DFT (r2SCAN) predicts that Y4GaCSb (#63) has a G of 46.9 GPa, a Young's modulus (Y) of 116 GPa, a transverse contraction ratio of 0.24, a theoretical density of 5.28 g/cm³, a hydrostatic bulk modulus of 73.0 GPa and a Ranganathan–Ostoja-Starzewski anisotropy index of 0.57.
DFT (r2SCAN) predicts that Sr2Ag3In4Ga (#115) has an average atomic basin volume of strontium from Bader analysis of 21.1 Å3, an average atomic basin volume of silver from Bader analysis of 26.5 Å3, an average atomic basin volume of indium from Bader analysis of 26.7 Å3 and an average atomic basin volume of gallium from Bader analysis of 23.7 Å3.
r2SCAN+U+rVV10 gives Fe2PoCl8 (#12) a mh* (4° from c) of 3.6 m_e and a hole effective mass along the b axis of 11 m_e.
r2SCAN+U gives KUPuCl6 (#163) a μ0M of 0.34 T.
DFT (r2SCAN) predicts that Cu11Sb3 (#38) has an interband contribution to ε2 at 0.5 eV of 100, an interband contribution to ε2 at 0.75 eV of 64, an interband contribution to ε2 at 1 eV of 37, an interband contribution to ε2 at 1.25 eV of 32, an interband contribution to ε2 at 1.5 eV of 29 and an interband contribution to ε2 at 2 eV of 25.
DFT (r2SCAN) gives HfIrPdGa (#216) a CIE 1976 lightness of 70, an a* coordinate in CIELAB color space of -5, a CIELAB yellow-blue coordinate b* of 1 and a metric chroma C*ab of 5.
hybrid DFT (HSE06) gives Na4Ag2BiP (#38) a calculated band-gap energy of 1.09 eV.
DFT (r2SCAN) gives SrPdGa (#187) a formation energy from the elements of -0.68 eV atom⁻¹.
DFT (r2SCAN) predicts that sodium orthostannate (Na4SnO4) (#2) has a ratio of bulk to shear moduli (K/G) of 2.02, a longitudinal sound velocity of 5.11 km/s, a speed of sound (transverse waves) of 2.79 km/s, an average sound velocity of 3.11 km/s, a ΘD of 377 K and a minimum lattice thermal conductivity κ_min of 0.99 W/mK.
r2SCAN+rVV10 gives InTeSe (#14) a ratio of bulk to shear moduli (K/G) of 1.52, a longitudinal sound velocity of 2.58 km/s, a speed of sound (transverse waves) of 1.52 km/s, an average sound velocity of 1.69 km/s, a ΘD of 161 K and a minimum lattice thermal conductivity κ_min of 0.32 W/mK.
DFT (r2SCAN) predicts that Ca2Ni3IrGe4 (#115) has a volume of 16.4 Å³/atom.
DFT (r2SCAN) predicts that Ti2Co2Pt (#127) has an absolute value of the spin moment μS at the Co site (SOC included) of 1.07 μB.
r2SCAN+SOC gives C13H8ClNO3 (#2) a SOC-induced valence-band spin splitting of 0.00 meV, a valence-band linear Rashba/Dresselhaus spin-splitting coefficient of 0.00 eV Å, a conduction-band spin splitting of 0.00 meV and a k-linear conduction-band spin-splitting coefficient of 0.00 eV Å.
DFT (r2SCAN) predicts that VCrRuGe (#216) has a C_abs/V of a small sphere in water (400–700 nm) of 6.2 μm²/μm³ and a C_abs/V of a small sphere in water (700–1350 nm) of 3.4 μm²/μm³.
hybrid DFT (HSE06) predicts that Rb2NaBiF6 (Fm-3m) has a calculated band-gap energy of 6.41 eV.
r2SCAN+U+rVV10 shifted to the HSE06 gap gives K2MoI2Cl4 (#12) a n∞ of 2.01, a clamped-ion dielectric permittivity ε(∞) of 4.05, an index of refraction n for 589 nm light of 2.12, a Δn (long-wavelength limit) of 0.104, a Δn(589 nm) of 0.128 and a direct absorption edge (α = 1 μm⁻¹) of 1.66 eV.